crystal; system; method; remark; vacuum level at the polarization's positive face minus that at its negative face [eV]
a free-standing (001) film of 2 cation layers cut from polar orthorhombic (Pca21) ZrO2; polar axis c, with 2 H2O taken up on each face and 1 × (H⁺ taken off on the positive face and H⁺ added on the negative face) per 27 Å² cell; HSE06 on r2SCAN+rVV10 geometries; "not checked against measurements; sensitive to the arrangement of H"; 0.39